{"compound": "Ni3Ca2Ge2", "space_group": "Pmma", "method": "r2SCAN", "colour CIELAB (L*)": 77, "colour CIELAB (a*)": 3, "colour CIELAB (b*)": 1, "colour CIELAB (C*)": 3}
{"compound": "Ag2RhCa6", "space_group": "P-62m", "method": "r2SCAN", "interband ε2 (0.5 eV)": 72, "interband ε2 (0.75 eV)": 56, "interband ε2 (1 eV)": 38, "interband ε2 (1.25 eV)": 23, "interband ε2 (1.5 eV)": 17, "interband ε2 (2 eV)": 10}
{"compound": "Lu2BaK7B15O30", "space_group": "R32", "method": "r2SCAN", "electrons per atom (filled shells, Lu 4f)": 14, "band centre from the valence band top (filled shells, Lu 4f) [eV]": -1.24, "electrons per atom (filled shells, B 2p)": 1.1, "band centre from the valence band top (filled shells, B 2p) [eV]": -4.66, "electrons per atom (filled shells, O 2p)": 5.0, "band centre from the valence band top (filled shells, O 2p) [eV]": -2.62}
{"compound": "cubic sodium chlorate", "method": "r2SCAN", "field gradient Vzz (Na) [×10²¹ V/m²]": -0.34, "field gradient's asymmetry (Na)": 0.00, "quadrupole coupling size (Na) [MHz]": 0.861, "highest NQR line (Na) [MHz]": 0.430, "field gradient Vzz (Cl) [×10²¹ V/m²]": -29.6, "field gradient's asymmetry (Cl)": 0.00}
{"compound": "C16H12N2S4", "space_group": "P-1", "method": "r2SCAN+rVV10", "mean Bader charge (C) [e]": 0.06, "mean Bader charge (H) [e]": 0.07, "mean Bader charge (N) [e]": -1.29, "mean Bader charge (S) [e]": 0.19}
{"compound": "IrZr2Si", "space_group": "P21/m", "method": "r2SCAN", "nearest neighbours (Ir–Si) [Å]": 2.52, "nearest neighbours (Zr–Ir) [Å]": 2.75}
{"compound": "monoclinic barium carbonate", "method": "r2SCAN", "electron mass (normal to the ab plane) [m_e]": 0.91, "electron mass (along b) [m_e]": 1.2, "electron mass (along a) [m_e]": 5.3}
{"compound": "Cs2MgTiS4", "space_group": "Fddd", "method": "r2SCAN+rVV10", "field gradient Vzz (Cs) [×10²¹ V/m²]": 7.14, "field gradient's asymmetry (Cs)": 0.64, "quadrupole coupling size (Cs) [MHz]": 0.592, "highest NQR line (Cs) [MHz]": 0.121, "field gradient Vzz (Mg) [×10²¹ V/m²]": -1.37, "field gradient's asymmetry (Mg)": 0.26}
{"compound": "CeHICl", "space_group": "P63mc", "method": "r2SCAN+rVV10 shifted to the HSE06 gap", "refractive index at 589 nm (across c)": 1.98, "refractive index at 589 nm (along c)": 1.92}
{"compound": "YPbRbO3", "space_group": "P21/m", "method": "r2SCAN+rVV10", "field gradient Vzz (Rb) [×10²¹ V/m²]": -9.76, "field gradient's asymmetry (Rb)": 0.19, "quadrupole coupling size (Rb) [MHz]": 31.5, "highest NQR line (Rb) [MHz]": 15.8, "field gradient Vzz (Pb) [×10²¹ V/m²]": -37.8, "field gradient's asymmetry (Pb)": 0.35}
{"compound": "C15H14BrN2O3V", "space_group": "Pc", "method": "r2SCAN+rVV10", "field gradient Vzz (V) [×10²¹ V/m²]": -6.05, "field gradient's asymmetry (V)": 0.94, "quadrupole coupling size (V) [MHz]": 7.61, "highest NQR line (V) [MHz]": 1.48, "field gradient Vzz (Br) [×10²¹ V/m²]": 75.6, "field gradient's asymmetry (Br)": 0.08}
{"compound": "Co9ZrSc2", "space_group": "R-3m", "method": "r2SCAN", "mean Bader basin volume (Sc) [Å³]": 10.5, "mean Bader basin volume (Zr) [Å³]": 14.1, "mean Bader basin volume (Co) [Å³]": 13.7}